Calculated properties

| Formula | Case | Method | Forming H–C bond length [angstrom] | H–C Mayer bond order (forming bond) |
|---|---|---|---|---|
| transition state of the gas-phase reaction Hf(CH3O)(MeCp)2(CH3) + HOSiH2OSiH2OH → Hf(OSiH2OSiH2OH)(CH3O)(MeCp)(CH3) + MeCpH | singlet path; second reactant: a molecular model of a pair of neighbouring silanols; surface modeled: silica; MeCpH: 1-methylcyclopentadiene | ωB97X-D3(BJ) | 1.37 | 0.49 |
| the transition state of the gas-phase protolysis Al(C2H5)3 + HCl → Al(C2H5)2Cl + C2H6 | singlet path | ωB97X-D3(BJ) | 1.72 | 0.15 |